First-principles data

FrLiCdS2 [I-4m2] | r2SCAN+rVV10 | nearest neighbours (Cd–S) 2.54 Å | nearest neighbours (Li–S) 2.54 Å | nearest neighbours (Fr–S) 3.72 Å
V$_{6}$P$_{2}$N [No. 12] | DFT (r2SCAN) | energy of formation -0.91 eV per atom